Computed values

formula, space group, system, functional, result, experiment
BeO, Fm-3m, -, r2SCAN, crystallographic density Dx 3.50 g/cc; energy relative to competing phases 504 meV per atom; cohesive energy (E_coh) 5.79 eV/atom, "BeO (P63mc): cohesive energy = 6.12 eV per atom (heats of formation); BeO (alpha, P63mc): density = 3.03 g/cm³ (300 K)"
Hg2CdTe2S, No. 36, -, r2SCAN+rVV10, crystallographic density Dx 7.10 g/cc; energy relative to competing phases 56 meV per atom; cohesive energy (E_coh) 2.13 eV/atom, -
TiInB, No. 8, -, r2SCAN, crystallographic density Dx 6.42 g/cc; cohesive energy (E_coh) 5.06 eV/atom; density of states at the Fermi level 0.278 per eV per atom, -
KPtBi, No. 139, -, r2SCAN+rVV10, crystallographic density Dx 8.56 g/cc; energy relative to competing phases 128 meV per atom; cohesive energy (E_coh) 3.46 eV/atom; density of states at the Fermi level 0.80 per eV per atom, -
Cs3BC7, C2221, -, r2SCAN+rVV10, crystallographic density Dx 2.36 g/cc; energy relative to competing phases 38 meV per atom; cohesive energy (E_coh) 5.79 eV/atom; density of states at the Fermi level 0.25 per eV per atom, -
Hg3ZnTe4, No. 121, -, r2SCAN+rVV10, crystallographic density Dx 7.43 g/cc; energy relative to competing phases 4 meV per atom; cohesive energy (E_coh) 1.99 eV/atom, -
NaLuTe2, No. 166, -, r2SCAN+rVV10, crystallographic density Dx 6.26 g/cc; energy relative to competing phases -108 meV per atom; cohesive energy (E_coh) 4.17 eV/atom, -
Zr5CTe3, No. 12, -, r2SCAN, crystallographic density Dx 6.88 g/cc; energy relative to competing phases 96 meV per atom; cohesive energy (E_coh) 5.63 eV/atom; density of states at the Fermi level 0.65 per eV per atom, -
CsSc3O5, No. 62, -, r2SCAN+rVV10, crystallographic density Dx 4.51 g/cc; energy relative to competing phases -20 meV per atom; cohesive energy (E_coh) 6.59 eV/atom, -
MoSn2, No. 180, -, r2SCAN, crystallographic density Dx 8.86 g/cc; energy relative to competing phases 61 meV per atom; cohesive energy (E_coh) 3.99 eV/atom; density of states at the Fermi level 0.40 per eV per atom, -
Au, -, ISPIN = 1, r2SCAN, crystallographic density Dx 18.65 g/cc; cohesive energy (E_coh) 3.42 eV/atom; density of states at the Fermi level 0.268 per eV per atom, "Au (Fm-3m): cohesive energy = 368 kJ/mol (heat of sublimation); Au (fcc, Fm-3m): density = 19.28 g/cm³"
Au3TaTe4, No. 215, -, r2SCAN+rVV10, crystallographic density Dx 8.88 g/cc; energy relative to competing phases 8 meV per atom; cohesive energy (E_coh) 3.92 eV/atom, -
TiO2, No. 139, -, r2SCAN+U, crystallographic density Dx 3.71 g/cc; energy relative to competing phases 53 meV per atom, "TiO2 (rutile, P42/mnm): density = 4.3 g/cm³ (specific gravity)"
YSc(BO3)2, R-3, -, r2SCAN, crystallographic density Dx 3.83 g/cc; energy relative to competing phases 11 meV per atom; cohesive energy (E_coh) 7.07 eV/atom, -
UNbC2, No. 166, -, r2SCAN, crystallographic density Dx 11.30 g/cc; energy relative to competing phases -72 meV per atom; cohesive energy (E_coh) 7.33 eV/atom; density of states at the Fermi level 0.73 per eV per atom, -
VMnP, P4/nmm, -, r2SCAN+rVV10, crystallographic density Dx 6.26 g/cc; energy relative to competing phases 42 meV per atom; cohesive energy (E_coh) 4.72 eV/atom; density of states at the Fermi level 0.51 per eV per atom, -